First-principles data

PBEsol run on Ca4LaB3O10 (Cm), point defect S_O (site 2 of 6), 1/20 substitution finished: substitution energy = 3.83 eV
r²SCAN run on Ru2RhAl3 (P4/mmm), point defect Ag_Rh, 1/4 substitution finished: lattice constant a = 2.999 Å, lattice constant c = 8.958 Å, mean distance from the doped site to its 8 nearest neighbours = 2.704 Å, change in volume per atom = 1.478 %
HSE06 run on Sn4GeTe5 (I4), (100) surface, 4.9 Å film finished: electron affinity = 3.71 eV
HSE06 run on Hf4O, (010) film, about 14 Å thick, with Ti for the outermost Hf finished: calculated band gap = 0.00 eV
r²SCAN run on MgYPdAg (F-43m), (110) surface plane, 12.0 Å thick finished: work function = 3.36 eV
HSE06 run on Ba2CaSeO6 (Fm-3m), (110) surface plane, 5.8 Å thick finished: surface energy = 1.19 J/m2
HLE17 run on RbK2H2F (I4/mmm), (110) surface, 11.2 Å film finished: ionization energy = 4.88 eV
MACE-MPA-0 (machine-learned potential) run on CuAg5ZnO8 (Immm) finished: formation energy = -0.42 eV/atom
r²SCAN run on TaTiSi2 (R-3m) finished: volume = 16.7 Å³/atom
r²SCAN run on BaSr3TiCoO8 (Amm2) finished: largest spin moment on one atom = 0.826 μB
vdW-DF2 run on TiFeIrGa (F-43m), (110) surface, 8.4 Å film finished: net magnetic moment = 0.18 μB/atom
optB88-vdW run on La2Ni3ZnSi4 (P-4m2), point defect V_Si⁰ (site 3 of 3), 30-atom host supercell finished: density of states within about 0.4 eV of the Fermi level = 0.512 states/eV per atom